ordered Hf<sub>0.5</sub>Zr<sub>0.5</sub>O<sub>2</sub> [Pc, no. 7], O-site vacancy complexed with a Zr-site vacancy, polar orthorhombic phase, Hf and Zr in alternate (001) planes, charge -1, spin 1/2, on the O site with 1 Hf and 2 Zr at a mean 2.11 Å, about C1 symmetry, nucleus: Zr with 8 O at 2.04 to 2.73 Å, 2.73 Å from the atom with the most spin / r2SCAN on HSE06 geometries (remark: this charge is never the stable one; the isotropic part is numerically unsure by about 3 MHz; the isotropic part lacks core polarization; in a test radical the isotropic part was over 25% off the all-electron value) / isotropic hyperfine parameter a for zirconium-91 4.19 MHz
monoclinic zirconium(IV) oxide, La on the Zr site, charge +2, spin 3/2, about C1 symmetry, nucleus: Zr with 7 O at 2.03 to 2.33 Å, 5.72 Å from the atom with the most spin / DD-PBE0 on HSE06 geometries (remark: a lower, rearranged state exists; the isotropic part is numerically unsure by about 3 MHz; the isotropic part lacks core polarization) / isotropic hyperfine parameter a for zirconium-91 -2.74 MHz